Calculated properties

r2SCAN+rVV10 run on coincidence interface of Ru(0001) with Ti-terminated TiN(111), 16:13 heterointerface supercell, azimuthal angle 13.9°, misfit strain of 0.3% and 0.3% accommodated in TiN (remark: the same calculation in r2SCAN missed its lab check; an idealized interface) finished: interfacial work of adhesion = 5.83 J/m^2
r2SCAN ΔSCF run on amorphous In-Ga mixed oxide with a molar In-to-Ga ratio of 1:1, Ga atom (with a share of the trapped electrons; neighbours O at 1.86, 1.91 and 1.93 Å; nearest metal Ga at 2.43 Å; 2.97 Å from the defect) at interstitial H (charge -1; as a hydroxyl; nearest metals Ga at 2.4 Å, In at 2.6 Å, Ga at 2.9 Å, Ga at 3.0 Å and Ga at 3.1 Å) (remark: not checked against measurements; a learned potential made the glass; metals trap two of the electrons, and in HSE06 such forms are almost never as stable as charge +1; includes a lasting rearrangement of the glass; without the cell's charged background, about 0.2 eV higher per unit of positive charge) finished: Ga 2p core-level shift (CLS) from the mean Ga binding energy in the pristine film = -0.32 eV
ωB97M-V//ωB97X-D3(BJ) run on gas-phase reaction WO(NH2)⁻ → W(NH2) + O⁻ (remark: not checked against measurements; a ground state's spin is unsure) finished: dissociation energy (T = 0 K) = 7.06 eV
HSE06 ΔSCF on r2SCAN geometries run on ordered Hf0.5Zr0.5O2 (Pc, #7), fluorine incorporated on the oxygen sublattice complexed with fluorine incorporated on the oxygen sublattice, polar orthorhombic phase, Hf and Zr in alternate (001) planes, charge -2, on the O site with 2 Zr at 2.04 to 2.16 Å and 1 Hf at 2.13 Å and the O site with 2 Zr at 2.03 to 2.16 Å and 1 Hf at 2.13 Å, atom: F with 1 Hf at 2.10 Å, 2 Zr at 2.12 to 2.31 Å, 4 O at 2.45 to 2.72 Å and 1 F at 2.53 Å, part of the defect (remark: such values missed their lab check, which had only other elements) finished: F 1s core-level binding energy shift relative to substitutional F on the O site in charge state +1 = -0.69 eV
r2SCAN+rVV10 run on low-cristobalite SiO2(101) (single-silanol coverage: 4.9 nm⁻²), band of the bend of OH bonded to Si (mixed with the rock of CH3 bonded to C; the highest in wavenumber of 3 such; one mode per cell) at the reacting site after the step O-H* + Mo(NtBu)2(NMe2)2 → O-Mo(NtBu)2(NMe2)* + HNMe2, simulation cell of 1.6 nm² (remark: the product may have lower forms) finished: weight of the assigned motion in the band = 37 %
r2SCAN+rVV10 run on a 3-layer stack of MoSe2 in AbA BaB AbA stacking, sites lettered from the bottom, anions in capitals finished: lattice parameter fixed to that of the isolated monolayer = 3.302 Å
GGA-PBEsol run on Al-doped polar orthorhombic Hf0.5Zr0.5O2 (Pca2₁) with Al on 6.25% of cation sites and charge-compensating vacancies on 1.56% of O sites, polar-phase (001) in-plane lattice, ε∥ = +2%, this phase in its lowest-energy epitaxial orientation, single quasirandom Hf15Zr15Al2O63 supercell (remark: not checked against measurements) finished: minimum pseudocubic lattice parameter = 4.957 Å, intermediate edge length of the pseudocubic cell = 5.115 Å, length of the longest pseudocubic cell edge = 5.335 Å
rev-vdW-DF2 run on dissociation of adsorbed SiCl3F into adsorbed SiCl3 and an adsorbed F atom on Si-terminated MnP-type RhSi(011) (axes b < a < c) (remark: this method missed its lab check; further bonds break past the saddle) finished: activation barrier relative to the adsorbed reactant = 0.86 eV, transition-state level on the energy profile, with the gas-phase reactant as zero = 0.44 eV
transition-state theory on rev-vdW-DF2//r2SCAN+rVV10 run on bare Ru(0001) surface, reaction HfCp(NMe2)3 → C11H22HfN3* + H* (by C-H scission; HfCp(NMe2)3 = (cyclopentadienyl)tris(dimethylamido)hafnium) at a full inhibitor layer of 2,2,6,6-tetramethyl-3,5-heptanedione (enol) (bound by Hthd → C11H19O2* + ½ H2; 1.9 per nm²), 10 Pa gas pressure, 1.57 nm² cell (remark: not checked against measurements; a product has no bond to the surface, and might desorb; with estimated vibrations) finished: log10 of the backward rate constant (s⁻¹) at 250 °C = 6.7
RPBE run on bcc niobium, migration of the fluorine interstitial, path: the lowest for long-range travel (remark: an unconfirmed saddle; the same calculation in PBEsol missed its lab check) finished: pressure derivative of the migration barrier, dE_m/dP = 1.9 Å^3, minimum ∂Em/∂ε_biax over orientations, (110) plane, tensile strain positive = -20 meV/%, strain derivative of the migration barrier for biaxial strain in the (110) plane (tensile positive), maximum over orientations = 10 meV/%, minimum strain derivative of the migration barrier over orientations, uniaxial stress along [100] (tensile strain positive) = -17 meV/%, max. dE_m/dε over orientations (uniaxial stress ∥ [100], tensile ε > 0) = 17 meV/%
PBE0-D3(BJ)//ωB97X-D3(BJ) run on the gas-phase dissociation InMe2Br → InMeBr + CH3 (remark: not checked against measurements) finished: energy required to break the bond at T = 0 K = 2.54 eV
DD-PBE0 on HSE06 geometries run on diamond (carbon), substitutional nitrogen dopant, charge 0, spin 1/2, about C3v symmetry, nucleus: C with 4 C at 1.48 to 1.54 Å, 1.48 Å from the atom with the most spin, mean of 3 alike finished: isotropic ¹³C hyperfine coupling constant = -23.0 MHz, anisotropic ¹³C HFC A_aniso (A∥ = A_iso + 2A_aniso) = 0.98 MHz, atomic spin population (Voronoi partitioning) = -0.002 electrons
r²SCAN run on amorphous multicomponent oxide with In, Ga and Zn cations in a mole ratio of 1:1:2, Zn atom (bonded to 4 O; 3.86 Å from the defect) at an O vacancy (charge 0; the missing O was bonded to 1 In and 2 Ga; nearest metals Ga at 1.5 Å, Ga at 1.6 Å, In at 2.3 Å, Zn at 3.1 Å and Ga at 3.4 Å) (remark: not checked against measurements; a learned potential made the glass; with the core hole its sign may differ) finished: initial-state Zn 1s core-level shift (CLS) from the mean Zn binding energy in the defect-free film = 0.04 eV, initial-state contribution to the Zn 1s binding energy shift, referenced to the same atom with no defect present = 0.01 eV
HSE run on 3C-silicon carbide (F-43m, #216), germanium incorporated on the carbon sublattice, charge-neutral finished: Ge–Si distance to the 4 nearest Si neighbors = 2.16 Å, stretching force constant between germanium and each of its 4 nearest silicon atoms = 17.9 eV/Å²
r2SCAN+rVV10 run on GaN:Mg,Ta (25 and 12.5 cat%, respectively), layered hexagonal structure with the layers fixed flat, cell and ions relaxed to zero stress, single Ga30Mg12Ta6N48 SQS cell finished: effective CN of N = 4.2, mean interatomic distance from N to its bonded neighbors = 2.017 Å
RPBE on rescaled r2SCAN geometries run on titanium disilicide (Cmcm, #63), hydrogen at an interstitial site, minimum-energy configuration, H uptake from H2 gas (remark: not checked against measurements) finished: solution energy E_sol excluding zero-point energy = 1.21 eV, solution energy E_sol with r²SCAN ZPE = 1.27 eV
ωB97M-V//PBE0-D3(BJ) run on gaseous WCl4 finished: E(BS singlet) − E(triplet) = 29.8 kJ mol⁻¹
RPBE//rev-vdW-DF2 run on the reaction COOH* → COH* + O* on W(110) (remark: not checked against measurements) finished: ΔrE for separately adsorbed species = -1.65 eV
LAK on r2SCAN geometries run on InGaZnO4 (amorphous, low density, 4.75 g/cm³), O atom (bonded to 3 In at 2.04 to 2.13 Å) (the higher in coupling of 2 such), pristine structure from quench run 4 (remark: such values missed their lab check; a learned potential made the glass) finished: ¹⁷O NMR quadrupolar coupling parameter C_Q = 4.56 MHz
PBE0-D3(BJ)/SMD//B3LYP-D4 run on the aqueous cleavage of the In-O bond of In(OH)F(H2O)-OIn(OH)2(H2O) (a cluster model of In2O3) by H3PO4, 3 further explicit waters, etchant at 1 mol/L, a path on which the metal first binds the new group (remark: this method missed its lab check; the change with temperature is unreliable; the metal has fewer neighbors than in many solids, so may react far more easily than its film; the metal may hold too few waters; ωB97M-V's barriers on metals are below measured ones; forms with a further bridge, which can be much lower, were left out) finished: log10 of the pseudo-first-order Eyring rate constant per bond in s⁻¹ at 80 °C and 1 mol/L etchant = 7.1, log10 of the pseudo-first-order Eyring rate constant per bond in s⁻¹ at 160 °C and 1 mol/L etchant = 8.1
r2SCAN+rVV10 run on fluorinated monoclinic ZrO2(001) with 7.5 bridging F/nm², after adsorption of 1.9 HF/nm², cell area 1.07 nm² finished: mean QTAIM (Bader) atomic charge of added F bonded to 1 Zr = -0.71 e, mean F-Zr bond length for added F bonded to 1 Zr = 1.951 Å
HSE06-D3//r2SCAN+rVV10 run on PCl3 adsorbed on bare α-Al2O3(0001), coverage 0.73 per nm², intact (remark: not checked against measurements; at best metastable, as a reacted form is lower in r2SCAN+rVV10) finished: binding energy to the surface (negative if bound) = -1.02 eV
rev-vdW-DF2//r2SCAN+rVV10 run on bare Cu(111) surface, reaction BuCN → C5H8N* + H* (by C-H scission; BuCN = pentanenitrile), supercell area of 0.88 nm² (remark: not checked against measurements) finished: adsorbed-product state energy with respect to the isolated reactants = 0.12 eV
HSE run on single N-for-O substitution in amorphous-phase Ga2O3, at an O site with original Ga–O bond lengths of 1.83, 1.93 and 1.95 Å, EF at the CBM, referenced to ½N2 and ½O2 (remark: a learned potential made the glass; not checked against measurements, and a related check on crystals missed; one site in one model) finished: defect formation energy, q = +1 = 6.13 eV, defect formation energy, q = -1 = 2.88 eV